At the DFT (r2SCAN) level, a neutral Ni vacancy in IrCo2Ni [I-4m2] (32-atom cell, from the pure elements) shows an energy of formation of 1.78 eV.
At the DFT (r2SCAN) level, a tungsten-for-titanium substitution (site 1 of 2) in γ-trititanium pentaoxide (dopant: W, 16.7%) shows a unit cell dimension a of 10.29 angstrom, a unit cell dimension b of 4.918 angstrom, a lattice parameter c of 7.303 angstrom, an average of the 6 shortest interatomic distances from the doping site of 2.070 angstrom and a relative change in volume per atom of 0.709 %.